Simulation summary

We ran MS0 on Zr6C (P-31m) and found that its atomic volume is 21.1 Å^3/atom.
We ran DFT (PBEsol) on RhRu9 (P-6m2) and found that its atomic volume is 13.3 Å^3/atom.
When COS (R3m) (P = 8 GPa) is calculated with rVV10, the atomic volume is 14.5 Å^3/atom.
We ran rev-vdW-DF2 on SnWS4 (P-6m2) and found that its atomic volume is 20.1 Å^3/atom.
When PbAl2ZrO6 (R32) is calculated with LAK, the atomic volume is 10.7 Å^3/atom.
When SnIr2 (Pnma) is calculated with DFT-LDA, the atomic volume is 15.7 Å^3/atom.
We ran PET-OMAD-S (machine-learned potential) on Ta5Ti2 (I4/mmm) and found that its atomic volume is 17.3 Å^3/atom.
We ran PET-OMat-S (machine-learned potential) on SrCaIrPtSn4 (Amm2) (+0.5% biaxial strain in the (001) plane) and found that its atomic volume is 24.4 Å^3/atom.
We ran HISS on MnAl6Si2 (P-62m) and found that its atomic volume is 15.0 Å^3/atom.
When UCu4O5 (I4/m) is calculated with r2SCAN meta-GGA, the atomic volume is 11.8 Å^3/atom.
When Zn2PdAgTi8 (I4/mmm) ([001] axis strained uniaxially by -1%) is calculated with PET-MAD-S 1.6 (machine-learned potential) (remark: doubtful: it relaxed to a cell whose proportions differ from the given one's by over 8%), the atomic volume is 16.3 Å^3/atom.
When Cd2MgSe3 (Immm) is calculated with PET-OMat-S (machine-learned potential), the atomic volume is 22.9 Å^3/atom.